[DFT (r2SCAN)] LaZn12 in I4/mmm: elastic constant (C11) = 193 GPa, elastic constant (C12) = 28.4 GPa, elastic constant (C13) = 53.5 GPa, elastic constant (C33) = 145 GPa, elastic constant (C44) = 58.5 GPa, elastic constant (C66) = 53.3 GPa
[DFT (r2SCAN)] Al₄Fe₃Zn in P4/mmm: magnetisation = 0.32 T, spin polarisation at Fermi level = -43 %
[DFT (r2SCAN)] Au₂RhZn₂ in Cmmm: interband ε2 (0.5 eV) = 41, interband ε2 (0.75 eV) = 38, interband ε2 (1 eV) = 40, interband ε2 (1.25 eV) = 30, interband ε2 (1.5 eV) = 27, interband ε2 (2 eV) = 14
[DFT (r2SCAN)] Ni₂Sc₅Si in I4/mcm: states at the Fermi level per eV per atom of its element (Sc 3d) = 1.04, states at the Fermi level per eV per atom of its element (Ni 3d) = 0.33, states at the Fermi level per eV per atom of its element (Si 3p) = 0.23
[r2SCAN+rVV10 shifted to the HSE06 gap] Tl2SrSiO4 in Pmn21: refractive index at long wavelengths = 2.07, electronic permittivity = 4.30, refractive index at 589 nm = 2.19, birefringence at long wavelengths = 0.055, birefringence at 589 nm = 0.109, onset of direct absorption at 1 per μm = 2.61 eV
[DFT (r2SCAN)] GaTb in Cmcm: formation energy = -0.75 eV per atom
[DFT (r2SCAN)] Sc3Ni4Si4 in Immm: reflectance (450 nm) = 47 %, reflectance (550 nm) = 51 %, reflectance (633 nm) = 50 %, reflectance (650 nm) = 50 %
[DFT (r2SCAN)] Ge₇Ti₄Zn in I4̄m2: absorption of a small sphere in water (400 to 700 nm) = 9.4 μm²/μm³, absorption of a small sphere in water (700 to 1350 nm) = 3.7 μm²/μm³
[DFT (r2SCAN)] ClK₅O₂ in I4/mcm: distance to the next valence band = 0.00 eV
[r2SCAN+U] AgF₆InNi in P3̄1c: field gradient Vzz (Ag) = -0.03 ×10²¹ V/m², field gradient's asymmetry (Ag) = 0.00, field gradient Vzz (Ni) = 0.32 ×10²¹ V/m², field gradient's asymmetry (Ni) = 0.00, quadrupole coupling size (Ni) = 1.27 MHz, highest NQR line (Ni) = 0.635 MHz
[DFT (r2SCAN)] Au2Zn2Sn in P4/mbm: states at the Fermi level = 0.35 per eV per atom
[DFT (r2SCAN)] MgNZr₃ in Pm3̄m (remark: metallic, and in good metals electrons carry most of the heat): electronic thermal conductivity by Wiedemann Franz at 300 K = 22 W/(m K), bulk over shear modulus = 1.91, longitudinal sound speed = 6.34 km/s, transverse sound speed = 3.52 km/s, mean sound speed = 3.92 km/s, Debye temperature = 442 K, minimum lattice thermal conductivity = 1.1 W/(m K)
[DFT (r2SCAN)] AgAu₆Ga in Amm2: electrons per atom (filled shells, Ga 4p) = 2.5, band centre from the Fermi level (filled shells, Ga 4p) = -4.04 eV
[r2SCAN+rVV10] CsMnCmSe₃ in Cmcm: hole mass (along a) = 2.9 m_e, hole mass (along b) = 3.9 m_e, hole mass (along c) = 4.4 m_e
[r2SCAN+rVV10] BaInNaSe₃ in Cmcm: hole mass (along a) = 0.56 m_e, hole mass (along b) = 2.0 m_e, hole mass (along c) = 4.2 m_e
[DFT (r2SCAN)] VMnAl2 in F-43m: interband ε2 (3 eV) = 15, interband ε2 (5 eV) = 13
[r2SCAN+rVV10] SnTe₆Ti in C2/m: hole mass (along b) = 0.26 m_e, hole mass (at 3° from c) = 0.36 m_e, hole mass (at 3° from the normal to the bc plane) = 2.5 m_e
[DFT (r2SCAN)] Na₃Np₂PuS₆ in C2/m: electron mass (along b) = 0.97 m_e, electron mass (at 3° from [101]) = 13 m_e, electron mass (at 4° from [10−1]) = 43 m_e
[r2SCAN+rVV10] C₅H₈NO₄Tl in P2₁: bulk over shear modulus = 2.34, longitudinal sound speed = 3.23 km/s, transverse sound speed = 1.68 km/s, mean sound speed = 1.88 km/s, Debye temperature = 264 K, minimum lattice thermal conductivity = 0.82 W/(m K)
[DFT (r2SCAN)] CrTe₄Ti₂ in C2/m: site moments (Cr) = 3.63 μB, site moments (Ti) = 1.04 μB
[DFT (r2SCAN)] In₄LaY in F4̄3m: electrons per atom (filled shells, In 5s) = 1.0, band centre from the Fermi level (filled shells, In 5s) = -5.72 eV, electrons per atom (filled shells, In 5p) = 2.1, band centre from the Fermi level (filled shells, In 5p) = -2.99 eV
[DFT (r2SCAN)] CrMnP in P6̄2m: colour CIELAB (L*) = 74, colour CIELAB (a*) = 3, colour CIELAB (b*) = 4, colour CIELAB (C*) = 5
[r2SCAN shifted to the HSE06 gap] In₂S₄Sn in Pnma: refractive index at long wavelengths = 2.88, electronic permittivity = 8.31, refractive index at 589 nm = 3.35, birefringence at long wavelengths = 0.081, birefringence at 589 nm = 0.112, onset of direct absorption at 1 per μm = 1.98 eV
[DFT (r2SCAN)] Ag₅F₆Na in C2/m: distance to the next valence band = 0.03 eV